Computed values

BaRhCuSn2 in F222 | SG4 | DOS near E_F (about ±0.4 eV): 0.698 states/eV per atom